Task: estimate the HSEsol result for vanadium carbide [Cmcm, #63] (cell parameters taken from VB).
Answer: DOS near EF (about ±0.2 eV) 0.518 states/eV per atom and Fermi velocity averaged over the Fermi surface 5.298 10⁵ m/s

Q: What does r2SCAN give for Al5P2As2Bi [R3m, #160] ((0001) plane strained biaxially by -0.5%)?
A: The DOS near EF (about ±0.2 eV) is 0.054 states/eV per atom, the strain energy per atom is 0.581 meV/atom and the average in-plane stress (tensile positive) is -0.771 GPa.

Q: What does r2SCAN give for Ti2Al [I4/mmm, #139]?
A: The DOS near EF (about ±0.2 eV) is 0.563 states/eV per atom, the Fermi velocity averaged over the Fermi surface is 3.563 10⁵ m/s, the polarization-averaged intraband plasma energy is 3.632 eV, the ab-plane unscreened plasma frequency is 4.279 eV, the free-carrier plasma energy in the c direction is 1.716 eV and the direction-averaged resistivity scaling figure of merit (ρ0λ) is 15.75 10⁻¹⁶ Ω m².

Task: estimate the LDA result for Cu3Au-type Pt3In.
Answer: DOS near EF (about ±0.2 eV) 0.764 states/eV per atom and Fermi velocity averaged over the Fermi surface 3.916 10⁵ m/s